DFT results

Crystal, Symmetry, System, Method, Lowest optical phonon at the zone centre (negative if imaginary) [cm⁻¹]
InGa2AlO6, R3, -, SevenNet-l3i5 (machine-learned potential), 141.8
L10 TiGa, P4/mmm, +2.4% biaxial strain in the (001) plane, GGA-PBE, 188.8
tetragonal TiO₂, No. 137, cell parameters taken from HfO₂, PBE+U, -83.19
tetragonal Al₂NiRh, No. 123, external pressure of 3 GPa, MACE-MPA-0 (machine-learned potential), 137.4